β-Si3N4(0001) with 6.0 OH and 6.0 NH per nm², etch step (*N)2Si(OH)2 + H2O(g) + H2O(g) → (*N)Si(OH)3 + *NH + H2O(g) (H2O breaking the Si-N back bond, with a second H2O as the proton's relay; once the site has reacted with 1 H2O; the site also has a dative bond to *NH2), 1.50 nm² cell by r2SCAN+rVV10 (remark: the saddle covers only part of the step; the surface is metastable, as it has a lower form) => Si-O distance at the transition state (a bond that the reaction forms) 1.86 Å, O-H distance at the transition state (a bond that the reaction forms) 1.08 Å, N-H distance at the transition state (a bond that the reaction forms) 1.36 Å, O-H distance at the transition state (a bond that the reaction breaks, shorter of two) 1.20 Å, O-H distance at the transition state (a bond that the reaction breaks, longer of two) 1.37 Å, Si-N distance at the transition state (a bond that the reaction breaks) 2.02 Å